{"formula": "Pt₇Cu", "sg": "Fm3̄m", "xc": "r2SCAN", "mean Bader effective charge QB of Pt [e]": -0.07, "mean Bader effective charge QB of Cu [e]": 0.50}
{"formula": "NiCu₅Zn", "sg": "Cm", "xc": "r2SCAN", "Ni 3d projected DOS at the Fermi level (states/eV per Ni atom)": 0.75, "Cu 3d projected DOS at the Fermi level (states/eV per Cu atom)": 0.11, "Zn 3d projected DOS at the Fermi level (states/eV per Zn atom)": 0.009}
{"formula": "La₂IrSn", "sg": "P2₁/m", "xc": "r2SCAN", "heat of formation [eV per atom]": -0.83}
{"formula": "AgInGa", "sg": "F4̄3m", "xc": "r2SCAN", "mean Ag Bader volume [Å^3]": 21.8, "mean In Bader volume [Å^3]": 23.0, "mean Ga Bader volume [Å^3]": 20.8}